W2ReC3 (P-62c), (11-21) surface / r2SCAN / surface energy 3.8 J/m2
Au3 Cs1 (10-12) (P-62m) / r2SCAN+rVV10 (remark: perhaps lowered by a distortion) / surface energy 0.6 J/m2
Cu1 O1 Tl1 (P21/m) / r2SCAN+U / calculated least direct gap 0.94 eV
C2H6B2F2 (P-1), gap: G0W0 / the Bethe-Salpeter equation (on r2SCAN's bands) / binding energy of the lowest singlet exciton by the Bethe-Salpeter equation 3.386 eV / height of the first bright exciton above the lowest singlet 3324 meV / separation of the lowest singlet from the first that isn't dark 0.000 meV / height of the lowest singlet exciton above the lowest triplet 1029.3 meV
Al1 N1 O1 Zn1 (P3m1) / r2SCAN / net magnetic moment 0.0 μB/atom
Cd4 O5 Tl1 (I4/m) / PBEsol / net magnetic moment 0.0 μB/atom
Al2 Mg2 O5 (P-3m1) / r2SCAN / bulk modulus 99 GPa
B1 C1 Cu1 F4 O1 (R3m) / r2SCAN+U+rVV10 / density 2.33 g/cm³ / energy above competing phases 90 meV/atom
C32 Hg1 Si32 (P-3m1) / r2SCAN / density 3.59 g/cm³ / energy above competing phases 37 meV/atom / cohesive energy 6.31 eV/atom
Al1 B1 O3 (R-3c), temperature: 300 / Boltzmann equation in PET-OMat, on a structure that the potential relaxed and DFT didn't / share of the lattice thermal conductivity that is tunnelling between modes at 300 K by the Boltzmann equation in a learned potential 1.35 % / share of the heat-carrying phonons' scattering that is by four-phonon collisions at 300 K by the Boltzmann equation in a learned potential 3.6 % / free path beyond which half of the heat is carried at 300 K by the Boltzmann equation in a learned potential 33.3 nm / lattice thermal conductivity along a at 300 K by the Boltzmann equation in a learned potential 36.72 W/(m K) / lattice thermal conductivity along b at 300 K by the Boltzmann equation in a learned potential 36.72 W/(m K) / lattice thermal conductivity along c at 300 K by the Boltzmann equation in a learned potential 35.92 W/(m K)
Ca1 In2 Mo1 Zr2 (P4/mmm) / PBEsol / density 6.89 g/cm³ / energy above competing phases 46 meV/atom / states at Fermi level 0.74 per eV per atom
Cd1 S1 Te1 Zn1 (Pca21) / r2SCAN / lattice thermal conductivity along a at 300 K by the Boltzmann equation in r2SCAN 3.02 W/(m K) / lattice thermal conductivity along b at 300 K by the Boltzmann equation in r2SCAN 3.80 W/(m K) / lattice thermal conductivity along c at 300 K by the Boltzmann equation in r2SCAN 3.55 W/(m K) / free path beyond which half of the heat is carried at 300 K by the Boltzmann equation in r2SCAN 90.5 nm / mean lattice thermal conductivity with one isotope of each element at 300 K by the Boltzmann equation in r2SCAN 3.54 W/(m K) / share of the heat-carrying phonons' scattering that is by four-phonon collisions at 300 K by the Boltzmann equation in r2SCAN 17.5 %